| crystal | case | functional | remark | result |
|---|---|---|---|---|
| diamond cubic Si | Ti interstitial | r²SCAN | the spin is unsure; a lower state may be missing | unpaired electron number in the q = +2 state 2; unpaired electron number in the q = +1 state 3; on-site magnetic moment of Ti in the +2 charge state, integrated over the PAW sphere 1.14 μB; on-site magnetic moment of Ti in the +1 charge state, integrated over the PAW sphere 1.43 μB |
| gas-phase dissociative ionization e⁻ + Cr(acac)3 → Cr(acac)2⁺ + acac + 2 e⁻ | acac: acetylacetonato | PBE0-D3(BJ)//ωB97X-D3(BJ) | not checked against measurements | 0 K thermochemical limit for the reaction 9.62 eV |